Computed values

B3LYP-D4/C-PCM with 12 explicit outer waters gives aqueous [TeO(C2H3O2)(OH)4]⁻ (octahedral, singlet, ligand bound by 1 carboxyl O; ligand, in any protonation state: acetate) an average Te–O(carboxyl) bond length of 2.161 angstrom, an average Te–O(oxo) bond length of 1.865 angstrom, a mean Te–OH bond distance of 1.971 angstrom, a number of solute–outer water hydrogen bonds with the solute as donor of 3 and a number of hydrogen bonds donated to the solute by outer-shell water molecules of 7.